DFT results

RbMgBi(100) slab (space group P4/nmm), 12.4-Å-thick slab
functional: revTPSS
remark: doubtful: it includes the strain energy of another functional's geometry
γ<sub>surf</sub>: 0.38 J m⁻²

Li₂GeZrSe₄ (space group P2/m, No. 10), Sb on the Se site (next to 1 Ge, 3 Li and 2 Zr), 1 in 16
functional: HSE06
remark: doubtful: it includes the strain energy of another functional's geometry
substitutional energy: 2.56 eV

GdTl<sub>9</sub>Te<sub>6</sub> (space group I4/m), Hg-for-Tl substitution (Hg<sub>Tl</sub>) (9-fold site), 1 out of 18
functional: HSE06
remark: doubtful
total spin moment m<sub>s</sub> of the cell: 14.25 μB
largest single-site spin moment (m<sub>max</sub>): 7.085 μB

FePt<sub>2</sub>Ni<sub>6</sub>(100) slab (space group C2/m), 7.7-Å-thick slab
functional: HSE06
electronic density of states near the Fermi level (within about 0.2 eV): 0.283 states/eV per atom
spin polarisation near the Fermi level: -20.25 %
largest single-site spin moment (m<sub>max</sub>): 3.427 μB

Pb6Te3SeS2 (space group Pmmm)
functional: PET-OMat-S (machine-learned potential)
remark: doubtful: the cell and its end members may not have kept one structure
excess enthalpy over a mechanical mixture of Pmmm Pb<sub>2</sub>TeSe and Pmmm Pb<sub>2</sub>TeS: 6.409 meV atom⁻¹

BaSrGe2 (space group Pmc21), neutral Ba vacancy, 32-atom cell
functional: rev-vdW-DF2
electronic density of states near the Fermi level (within about 0.4 eV): 0.428 states/eV per atom

Sc2TiNi9 (space group P4/mmm), neutral B interstitial, 48-atom cell, from the pure elements
functional: MACE-MPA-0 (machine-learned potential)
E<sub>f</sub>: -1.25 eV

scandium aluminate perovskite, Li-for-Al substitution (Li<sub>Al</sub>), 1 out of 8
functional: r2SCAN
substitutional energy: 7.83 eV

Pt5Al3 (space group Pbam), Au substituting for Pt (next to 5 Al and 7 Pt), 1 in 20
functional: r2SCAN
electronic density of states near the Fermi level (within about 0.4 eV): 0.296 states/eV per atom

YTi2Co2 (space group I4/mmm), Ni substituting for Co, 1 in 10
functional: r2SCAN
electronic density of states near the Fermi level (within about 0.4 eV): 0.759 states/eV per atom

Zr<sub>4</sub>SnC<sub>2</sub>Sb (space group Amm2)
functional: vdW-DF2
electronic density of states near the Fermi level (within about 0.4 eV): 0.462 states/eV per atom

Sc2Ti2Sn2O (space group I4/mmm), neutral O vacancy, 35-atom cell
functional: r2SCAN+D3(BJ)-ATM
electronic density of states near the Fermi level (within about 0.4 eV): 0.871 states/eV per atom

NiAs-type titanium(II) sulfide, Sn-for-Ti substitution (Sn<sub>Ti</sub>), 1 out of 18
functional: LDA
remark: doubtful: it includes the strain energy of another functional's geometry
substitutional energy: 5.52 eV

LiAg5Sc2Bi4 (space group C2/m)
functional: PBEsol
average volume per atom: 21.8 Å³/atom

ScRh<sub>3</sub>C (space group Pm-3m), Ti-for-Sc substitution (Ti<sub>Sc</sub>), 1 out of 8
functional: HSE06
computed electronic gap between occupied and empty levels: 0.000 eV

Ni<sub>2</sub>ZnAl<sub>2</sub>(0001) slab (space group P-3m1), 4.9-Å-thick slab
functional: PBEsol+DMFT
largest screened d-shell local moment in the paramagnetic phase: 0.039 μB
largest instantaneous d-electron local moment: 0.917 μB
ratio of the quasiparticle effective mass to the band mass: 1.100